DFT-r2SCAN predicts that substitutional Sb_Si at the coincidence-site interface of C54-structure TiSi2(001) with bcc-Ta(110) (one solute atom per 1.18 nm², matched at 6:15 surface cells, rotated by 10.7°, Ta strained by 1.6% and 0.2%, with a the shortest axis and c the longest) (remark: not checked against measurements; an idealized interface, with no sites tried inside the Ta; the conductor would break within itself first) has a free-surface segregation energy from a substitutional site in bulk TiSi2 (negative if bound), solute on the TiSi2 fracture surface of -1.77 eV.